Simulation summary

## TiB2 [P6/mmm], slip by [0001] on (11-20), between atomic planes 1.51 Å apart
r²SCAN results
slip vector length: 3.222 Å

## elemental silicon [P6_3/mmc, No. 194], shear displacement of 1/3[-12-10] across the (10-10) slip plane, d = 2.21 Å between the atomic planes on either side of the cut
r²SCAN results
slip vector length: 3.832 Å

## indium monophosphide [F-43m, No. 216], shear displacement of 1/2[1-10] across the (110) slip plane
r²SCAN results
slip vector length: 4.177 Å

## GaP [F-43m], slip by 1/2[1-10] on (110)
r²SCAN results
slip vector length: 3.855 Å

## carbon [Fd-3m, No. 227], shear displacement of 1/2[1-10] across the (110) slip plane
r²SCAN results
slip vector length: 2.517 Å

## zinc telluride [F-43m, No. 216], shear displacement of 1/2[1-10] across the (111) slip plane, shuffle-type slip plane
r²SCAN results
slip vector length: 4.324 Å

## PtGe [Pnma], slip by [010] on (101), between atomic planes 1.60 Å apart, axes b < a < c
r²SCAN results
slip vector length: 3.714 Å

## zirconium boride [P6/mmm, No. 191], shear displacement of 1/3[11-20] across the (0001) slip plane, d = 1.78 Å between the atomic planes on either side of the cut
r²SCAN results
slip vector length: 3.167 Å

## vanadium metal [Im-3m, No. 229], shear displacement of 1/2[1-11] across the (110) slip plane
r²SCAN results
slip vector length: 2.583 Å

## hafnium metal [P6_3/mmc, No. 194], shear displacement of 1/3[2-1-10] across the (0001) slip plane
r²SCAN results
slip vector length: 3.198 Å

## Al3Sc [Pm-3m], slip by 1/2[110] on (001), between atomic planes 2.04 Å apart
r²SCAN results
slip vector length: 2.890 Å

## aluminium nitride [F-43m, No. 216], shear displacement of 1/2[1-10] across the (111) slip plane, glide-set plane
r²SCAN results
slip vector length: 3.090 Å

## hafnium disilicide [Cmcm, No. 63], [100](001) slip, glide-plane interlayer distance 1.82 Å, c the shortest and b the longest cell axis
r²SCAN results
slip vector length: 3.657 Å

## molybdenum monophosphide [P-6m2, No. 187], [0001](01-10) slip
r²SCAN results
slip vector length: 3.181 Å

## gallium mononitride [F-43m, No. 216], shear displacement of 1/6[11-2] across the (111) slip plane, glide set, on the plane adjacent to a pre-existing intrinsic stacking fault, as in twinning
r²SCAN results
slip vector length: 1.837 Å

## osmium [P6_3/mmc, No. 194], shear displacement of 1/3[1-100] across the (0001) slip plane, 2% biaxial compressive strain in the plane
r²SCAN results
slip vector length: 1.549 Å